{"formula": "Cs2Sn2Cl3Br3", "sg": "P-4m2", "xc": "r2SCAN meta-GGA", "remark": "doubtful: it includes the strain energy of another functional's geometry", "ΔHf [eV per atom]": -1.54}
{"formula": "Li8S", "sg": "Immm", "xc": "rev-vdW-DF2", "remark": "doubtful: it includes the strain energy of another functional's geometry", "ΔHf [eV per atom]": -0.37}
{"formula": "Ta2Ti4CN", "sg": "P-3m1", "xc": "r²SCAN+rVV10", "remark": "doubtful: it includes the strain energy of another functional's geometry", "ΔHf [eV per atom]": -0.78}
{"formula": "Ga3ScO6", "sg": "Cm", "xc": "GGA-PBEsol", "ΔHf [eV per atom]": -2.29}